{"formula": "fluorinated α-Al2O3 (0001) with terminal and bridging F coverages of 5.1 and 5.1 nm⁻²", "case": "recoil ejection of Al from the surface, Al given 24.94 eV along the outward surface normal, 5 Al-O and 1 Al-F bonds to the rest of the surface, Δz = 3.24 Å below the highest atom, 1.37 nm² cell, 0 K, single run", "xc": "r2SCAN molecular dynamics", "magnetic moment within the Al's atomic spheres (at 33.89 fs) [μB]": 0.29, "magnetic moment within the Al's atomic spheres (at 39.78 fs) [μB]": 0.09, "magnetic moment within the Al's atomic spheres (at 47.28 fs) [μB]": 0.00, "magnetic moment within the Al's atomic spheres (at 55.07 fs) [μB]": 0.00, "magnetic moment within the Al's atomic spheres (at 61.79 fs) [μB]": 0.00, "magnetic moment within the Al's atomic spheres (at 70.11 fs) [μB]": 0.00}